According to RPBE//r2SCAN+rVV10, the removal of one surface atom as SiCl2(g) on initially clean Si(100)-p(2×2) with buckled dimers after adsorption of 6.8 Cl atoms per nm² (1.18 nm² surface cell) (remark: not checked against measurements; an upper bound) has a lowest removal energy found among the sites, with any ligands supplied by the surface of 4.00 eV.
According to a mean-field microkinetic model on optB88-vdW//rev-vdW-DF2 (worse than guessing on published processes), the thermal ALD process for WSi2 with W(CH3)6 as the first precursor and SiH2Cl2 as the second reactant on Si-terminated tetragonal WSi2(112) (doses: 10 Pa for 2 s then 100 Pa for 10 s, with 5 s purges) (remark: this model missed its lab check; growth from the precursor alone may be false; the model has no sink for the precursor's carbon, so any that stays limits growth; some by-products' volatility is assumed; saturation is unsure, as dense layers rebuild the surface; self-limited growth, off the film's composition, with solid C favoured; the precursor alone deposits more if its residues can form a compound; not yet steady) has a net Si atom uptake per ALD cycle at 300 °C of 0.00 atoms/nm² and a net W atom uptake per ALD cycle at 300 °C of 0.16 atoms/nm².
According to r2SCAN + harmonic transition-state theory, an N DB with two Si back bonds near the Si3N4/(001) Si interface (4.4 Å into the amorphous Si3N4 from interface 1, total charge 0, reaction: N• + H2 → N-H + H) (remark: one path at one site in one model; the products have a lower arrangement; only H's modes are counted; no tunnelling; not checked against measurements) has a hydrogen/deuterium rate ratio of the back reaction at 125 °C of 2.3 and a hydrogen/deuterium rate ratio of the back reaction at 400 °C of 1.8.
At the r2SCAN ΔSCF level, an In atom (with a share of the trapped electrons; neighbours O at 2.07, 2.22, 2.23, 2.36 and 2.42 Å; nearest metal In at 3.01 Å; 2.06 Å from the defect) at an O vacancy (charge 0; the missing O was bonded to 4 In; nearest metals In at 1.7 Å, In at 1.9 Å, In at 2.1 Å, In at 2.6 Å and Zn at 3.2 Å) in amorphous indium gallium zinc oxide with an atomic ratio of In:Ga:Zn = 5:1:3 (remark: not checked against measurements; a learned potential made the glass; it may ionize in a larger cell) shows an In 3d core-level binding energy shift relative to the In average in the defect-free film of -0.28 eV.